cubic V3CrRu4 in Im-3m by PET-OMat-S (machine-learned potential) -> minimum optical phonon frequency ω_min at the Γ point (imaginary modes negative) -66.89 cm⁻¹
monoclinic KNaH4N2 in Pm by optB88-vdW -> heat of formation -0.39 eV/atom
K2CdFCl3 in Immm by r2SCAN+D3(BJ) -> ε∞ (isotropic average) 2.556, long-wavelength refractive index n∞ averaged over polarisation directions 1.599
SiGe3N4O2 in P1 by r2SCAN -> volume per atom 12.7 A^3/atom